Computed values

r2SCAN-D4//ωB97X-D3(BJ) predicts that dissociative electron attachment to gas-phase Co(SiH3)(CO)4 forming SiH3⁻ and Co(CO)4 (remark: not checked against measurements; the double hybrid and the other functionals disagree) has a thermochemical threshold energy at 0 K of 1.23 eV. ωB97M-V//ωB97X-D3(BJ) predicts that the gas-phase dissociative electron attachment e⁻ + Fe(CO)(NO) → Fe(CO)⁻ + NO (remark: not checked against measurements; spin-contaminated) has a thermochemical threshold energy at 0 K of 1.32 eV. CCSD(T)//ωB97X-D3(BJ) gives the gas-phase dissociative electron attachment e⁻ + BH2(iPr) → BH(iPr)⁻ + H (remark: not checked against measurements; a ground state's spin is unsure) a thermochemical threshold energy at 0 K of 4.19 eV. r2SCAN-D4//ωB97X-D3(BJ) predicts that the gas-phase dissociative ionization e⁻ + OCH3 → CH3⁺ + O + 2 e⁻ (parent molecule: methoxy radical) (remark: not checked against measurements) has a thermochemical threshold energy at 0 K of 14.05 eV. B2GP-PLYP-D3(BJ)//ωB97X-D3(BJ) predicts that the gas-phase dissociative electron attachment e⁻ + AsH(NHMe)2 → AsH(NHMe) + NHMe⁻ (remark: not checked against measurements) has a thermochemical threshold energy at 0 K of 2.21 eV. B2GP-PLYP-D3(BJ)//ωB97X-D3(BJ) predicts that the gas-phase dissociative ionization e⁻ + Rh(thd) → Rh + thd⁺ (rearranged) + 2 e⁻ (thd: 2,2,6,6-tetramethyl-3,5-heptanedionato) (remark: not checked against measurements; a ground state's spin is unsure; an atom's spin-orbit lowering may be too small) has a thermochemical threshold energy at 0 K of 9.36 eV. r2SCAN-D4//ωB97X-D3(BJ) gives the gas-phase dissociative electron attachment e⁻ + SnMe3F → SnMe3⁻ + F (remark: not checked against measurements) a thermochemical threshold energy at 0 K of 3.77 eV. ωB97M-V//ωB97X-D3(BJ) predicts that the gas-phase dissociative ionization e⁻ + Ga(vinyl)3 → Ga(vinyl)2⁺ + C2H3 + 2 e⁻ (remark: not checked against measurements) has a thermochemical threshold energy at 0 K of 9.64 eV.